crystal; case; method; remark; result
gaseous Sn(OH)⁻; triplet, anion of: hydroxotin; B2GP-PLYP-D3(BJ)//ωB97X-D3(BJ); the singlet is spin-contaminated, so the true gap is probably about twice this; singlet energy relative to the triplet (without ZPE) 0.20 eV
reaction Ni(CH2CHCH2)(Cp)* + H* → Ni(CH2CHCH2)* + CpH* on Ni/Si-terminated NiSi(111); -; RPBE//rev-vdW-DF2; "the path may rise further; the barrier may be far too high, as the path may not begin at the reactant's lowest pose; only an estimate, as no saddle converged"; activation energy relative to the separately adsorbed reactants 1.67 eV